[r2SCAN] Sc3AlN4 (space group P21/m), -2.4% biaxial strain in the (001) plane: theoretical Eg^dir = 0.460 eV
[PBE] tetragonal NaBa2LaTi4O12 (space group P-42m, #111), on the lattice of NaPb2LaTi4O12: average distance from each atom to its closest neighbor = 2.114 Å, average distance from the Ba site to its first coordination shell = 2.975 Å
[PBEsol] cubic Mo3Co (space group Pm-3n, #223), on the lattice of Mo3Ir: net magnetization = 0.41 μB/atom
[PET-OMat-S (machine-learned potential)] monoclinic CoPtSi2 (space group Pm, #6), at 3 GPa: volume per atom = 13.3 Å³/atom
[LDA] trigonal NbMoN2 (space group P-3m1, #164): density of states N(E) averaged over approximately EF ± 0.2 eV = 0.401 states/eV per atom, average Fermi velocity = 5.876 10⁵ m/s
[rSCAN] monoclinic Li7Mn4CoO12 (space group C2, #5) (remark: not the ground state; doubtful: it includes the strain energy of another functional's geometry): formation energy per atom = -2.18 eV per atom
[SevenNet-0 (machine-learned potential)] orthorhombic KBiHf2O6 (space group Amm2, #38) (remark: without LO-TO splitting): maximum zone-center phonon frequency (no LO-TO splitting) = 731 cm-1
[PBEsol] hexagonal WSnS2Se2 (space group P-6m2, #187): theoretical bandgap energy = 0.00 eV
[r2SCAN] tetragonal Pt2AgIn (space group P4/mmm, #123): density of states N(E) averaged over approximately EF ± 0.2 eV = 0.250 states/eV per atom, average Fermi velocity = 6.430 10⁵ m/s
[RPBE+D3] InCuOTe (space group Pmm2): density of states N(E) averaged over approximately EF ± 0.2 eV = 0.309 states/eV per atom, average Fermi velocity = 4.008 10⁵ m/s
[PBEsol+D3(BJ)] rhombohedral Cd7S4Se3 (space group R3m, #160): direction-averaged hole mass mh (harmonic mean) = 0.301 m_e
[r2SCAN+rVV10] hexagonal ZrTaNb2N4 (space group P-6m2, #187), +1.5% uniaxial strain along [0001]: density of states N(E) averaged over approximately EF ± 0.2 eV = 0.219 states/eV per atom
[HSE06] ZrSSe (space group P3m1): theoretical bandgap energy = 1.09 eV [experimental value: ZrSSe (P-3m1): band gap 1.46 eV (single crystal, n-type, approximate)]
[PBE] monoclinic IrNi2Cu2Al5 (space group Cm, #8): density of states N(E) averaged over approximately EF ± 0.2 eV = 0.366 states/eV per atom
[r2SCAN+D3(BJ)-ATM] InAl3N4 (space group P3m1), at 8 GPa: conduction-band effective mass = 0.33 m_e
[PBE] trigonal Hf2MoN3 (space group P-3m1, #164), on the lattice of Ti2MoN3: density of states N(E) averaged over approximately EF ± 0.2 eV = 0.372 states/eV per atom